DFT results

RPBE//rev-vdW-DF2 predicts that CO* → C* + O* on W(110) (remark: not checked against measurements) has a reaction energy with each species adsorbed separately of -1.53 eV.
r²SCAN-D4//ωB97X-D3(BJ) gives the gas-phase ion-pair formation e⁻ + ZrCl4(thf) → ZrCl3(thf)⁺ + Cl⁻ + e⁻ (thf: tetrahydrofuran) (remark: not checked against measurements) a thermodynamic threshold (T = 0 K) of 6.90 eV.
transition-state theory on HSE06-D3(BJ)//r²SCAN+rVV10 predicts that the reaction O-H* + O-MoCl4* → (O)2MoCl3* + HCl (later ligand exchange; following O-H* + MoCl5 → O-MoCl4* + HCl; the grafted Mo is bonded to one O and one OH of the surface) on amorphous SiO2 with 4.1 OH per nm² (1.45 nm² cell) (remark: r2SCAN+rVV10 missed its lab check on barriers; a higher saddle may lie on the way; one patch of a glass that a learned potential made; the products lie above the transition state) has a log10 of the rate constant in s⁻¹ at 100 °C of 5.5, a log10 of the rate constant in s⁻¹ at 200 °C of 6.9, a log10 of the rate constant in s⁻¹ at 300 °C of 7.8 and a log10 of the rate constant in s⁻¹ at 400 °C of 8.4.
LAK on r²SCAN geometries predicts that a Zn atom (bonded to 4 O; 3.31 Å from the defect) at interstitial H (charge -1; as a hydroxyl; nearest metals Ga at 2.5 Å, Ga at 2.7 Å, In at 2.7 Å, Ga at 3.3 Å and Zn at 3.3 Å) in amorphous InGaZnO4 of low density (5.24 g/cm³) (remark: such values missed their lab check; a learned potential made the glass; metals trap two of the electrons, and in HSE06 such forms are almost never as stable as charge +1; includes a lasting rearrangement of the glass) has a ⁶⁷Zn quadrupole coupling constant (C_Q) of 21.1 MHz.
r²SCAN + Boltzmann transport with a constant mean free path predicts that ScRhSi (space group Pnma) (r2SCAN structure, axes b < a < c) (remark: not checked against measurements) has an orbital magnetoresistance with the field perpendicular to the current (three-axis average, field × mean free path = 100 T nm) of 0.47 %, an orbital magnetoresistance with the field perpendicular to the current (three-axis average, field × mean free path = 1000 T nm) of 22 %, a three-axis-averaged longitudinal orbital magnetoresistance at Bλ = 100 T·nm of 0.18 % and a three-axis-averaged longitudinal orbital magnetoresistance at Bλ = 1000 T·nm of 7.7 %.
ωB97M-V//ωB97X-D3(BJ) gives the gas-phase ion-pair formation e⁻ + AlMe2(OSiH3) → AlMe(OSiH3)⁺ + CH3⁻ + e⁻ (remark: not checked against measurements) a thermodynamic threshold (T = 0 K) of 9.99 eV.
r²SCAN on r²SCAN+rVV10 geometries predicts that an N atom (in CH3N; bonded to C, and to 3 Ru of the surface) of the adsorbed product of the step NMe2* → NMe* + CH3* (earlier: NMe2 is adsorbed alone) on bare Ru(0001) slab (coverage 0.99 × 10¹⁴ cm⁻²) (remark: the product may have lower forms) has a ground-state partial charge on N from Bader analysis of -1.02 e, a net Bader charge of the core-ionized nitrogen atom, core-hole charge included of -1.07 e and a Bader electrons gained by the adsorbate upon core-hole creation (overestimates the charge transfer) of 0.92.
B3LYP-D4/C-PCM gives the third intermediate in the aqueous cleavage of the Hf-O bond of Hf(OH)3-OZr(OH)3 (a cluster model of doped or mixed HfO2) by HF2⁻ (3 further explicit waters, etchant at 1 mol/L, a path on which the metal first binds the new group; at this point: with the bond whole and a new group other than water on the metal) an interatomic distance r(Hf-O) for the bond to the departing group of 2.151 angstrom.
r2SCAN predicts that Sn on Zn's site next to interstitial H in wurtzite ZnO (space group P63mc) (charge +1, Cs symmetry, local vibrational mode: the 3rd highest of 4, a bend or wag of H across its bond to O) has a change in harmonic wavenumber upon deuteration at the defect's H site of -198.5 cm-1, a harmonic H/D frequency ratio with the defect's H replaced by D of 1.309 and a harmonic isotopic shift on replacing ¹⁶O with ¹⁸O at a site 0.97 Å from the defect's H of -2.5 cm-1.
harmonic transition-state theory on rev-vdW-DF2 predicts that cyclo[CCH(O)CHCH2CHCH]* + O* → cyclo[CCH(O)CHCHCHCH]* + OH* on Ir(211) (remark: this method missed its lab check on barriers) has a log10 k_fwd (s⁻¹ per site, unit coverages) at 200 °C of 0.4, a log10 k_fwd (s⁻¹ per site, unit coverages) at 300 °C of 2.6, a log10 k_fwd (s⁻¹ per site, unit coverages) at 400 °C of 4.2 and a log10 of the backward rate constant in site⁻¹ s⁻¹ at 300 °C and unit coverages of 0.9.
r²SCAN + spin-orbit coupling gives TiP-type AsZr (r2SCAN lattice parameters and atomic positions) a ballistic conductance per unit area across the (0001) plane of 0.207 ×10¹⁵ S/m², a ballistic conductance per unit area across the (10-10) plane of 0.284 ×10¹⁵ S/m², a ballistic conductance per unit area across the (11-20) plane of 0.291 ×10¹⁵ S/m² and a ballistic conductance per unit area across the (10-11) plane of 0.281 ×10¹⁵ S/m².
PBE0-D3(BJ)/SMD//B3LYP-D4 gives In–As bond oxidation in In(OH)2(H2O)-AsH2 (InAs model cluster) by aqueous HO2⁻ (stepwise oxidation mechanism, 3 additional explicit waters, etchant concentration 1 mol/L) (remark: this method missed its lab check; the change with temperature is unreliable; the metal has fewer neighbors than in many solids, so may react far more easily than its film; the metal may hold too few waters; ωB97M-V's barriers on metals are below measured ones) a log10(k_Eyring/s⁻¹) per bond at 80 °C with 1 mol/L etchant of -0.8.
scalar-relativistic r²SCAN gives an isolated pair of neutral Li and V atoms (lowest electronic state found) a highest occupied molecular orbital energy at a separation of 0.3 Å of -2.45 eV, a highest occupied molecular orbital energy at a separation of 0.35 Å of -4.65 eV, a highest occupied molecular orbital energy at a separation of 0.4 Å of -4.72 eV, a highest occupied molecular orbital energy at a separation of 0.45 Å of -4.87 eV, a highest occupied molecular orbital energy at a separation of 0.5 Å of -5.07 eV and a highest occupied molecular orbital energy at a separation of 0.6 Å of -5.27 eV.
TASK gives oxygen vacancy near the a-SiO2/a-InGaZnO4 interface (interface 2, depth 1.2 Å into a-InGaZnO4, 3 indium neighbors) (remark: one site in one model; includes a wider rearrangement of the stack; not converged with the cell's size; a lower structure may be missing; the same calculation in HSE06 missed its lab check) a thermodynamic transition level ε(+2/0) relative to the valence band maximum of amorphous InGaZnO4 of 1.02 eV.
PBEsol gives Si (space group No. 227) (uniaxial strain εzz, z ⊥ (111), εxx = εyy = εxy = 0) a Cauchy stress at 18% tensile strain of 20.0 GPa, a Cauchy stress at 21% tensile strain of 19.7 GPa and a Cauchy stress at 24% tensile strain of 18.4 GPa.
B2GP-PLYP-D3(BJ)//ωB97X-D3(BJ) gives the gas-phase dissociation Ta(NtBu)H3 → TaH3 + NtBu (remark: not checked against measurements) a dissociation energy at 0 K of 6.99 eV.
rev-vdW-DF2 predicts that one Ni-for-Si substitution 4.1 Å deep in NbSi2(10-12) with Si termination (remark: this method missed its lab check on pure metals) has a substitutional incorporation energy of Ni from its ferromagnetic elemental solid, with the displaced Si placed in solid Si of 1.28 eV.
rev-vdW-DF2 on r²SCAN+rVV10 geometries gives one Ar atom in porous OSG (SiCOH) with CH3/Si = 2/3 (Si27C18O45H54 cell) (bottleneck geometry for a single cell: centre to nearest atom of the empty glass 2.52 Å, shortest guest–glass separation Ar···H 2.83 Å) (remark: not checked against measurements; the glass is a bond-switching model) a permeation activation energy EP (maximum along the most favorable pathway through the glass, measured from the free gas) of -0.08 eV and an activation energy for diffusion, from the most stable site to the top of the easiest path through the glass of 0.11 eV.
PBE0-D3(BJ)//ωB97X-D3(BJ) gives InH2(NH3)⁺ formation from gas-phase InH3(NH3) (e⁻ + InH3(NH3) → InH2(NH3)⁺ + H + 2e⁻) (remark: not checked against measurements) a thermodynamic threshold (T = 0 K) of 8.66 eV.
ωB97M-V//ωB97X-D3(BJ) gives the gas-phase dissociation Rh(Me-amd)(C2H4) → Rh(Me-amd) + C2H4 (Me-amd: N,N'-dimethylacetamidinato) (remark: not checked against measurements; a ground state's spin is unsure) a dissociation energy at 0 K of 1.86 eV.
r²SCAN on r²SCAN+rVV10 geometries predicts that an N atom (in N2, which has no bond to the surface; bonded to N; one of 2 alike) of reacted N2O (split into N2 (with no bond to the surface) and O (on Ge)) on p(2×2) asymmetric-dimer reconstruction of clean Ge(100) (coverage 0.78 × 10¹⁴ cm⁻²) (remark: other products may be lower; less sure, as electrons probably drifted into a level that the hole pulls down; a charge-transfer final state, so the main line may lie higher) has a net Bader charge of the core-ionized nitrogen atom, core-hole charge included of -0.61 e and a Bader electrons gained by the adsorbate upon core-hole creation (overestimates the charge transfer) of 0.72.
PBEsol (partly with r²SCAN force constants) + T-matrix and Boltzmann transport predicts that an Er dopant on a Si site in 3C-CSi (space group No. 216) (q = -1, defect density 1×10²⁰ cm⁻³, RTA at 300 K, without phonon-carrier scattering) (remark: the same calculation in r2SCAN missed its lab check on dopants that give free carriers; the defect's scattering is probably a little low; from a small supercell, whose images affect the defect strongly) has a phonon frequency at 50% cumulative lattice thermal conductivity of 6.2 THz and a mean free path below which phonons carry 50% of the heat of 78 nm.
RPBE//rev-vdW-DF2 gives the CH3Cl adsorbate on Rh(211) (remark: the same calculation in rev-vdW-DF2 missed its lab check) a surface binding energy of the adsorbate, Eb (negative if bound) of -0.14 eV and a reaction energy to form it from the gases CH4, HCl and H2 of 0.80 eV.
r2SCAN predicts that Gd on Y's site in cubic Y2O3 (space group Ia-3) (on the 24d site with 6 O neighbours at a mean 2.28 Å) (remark: may be far off, from a poor partition) has a Bader charge of the Gd atom in charge state 0 of 2.15 e.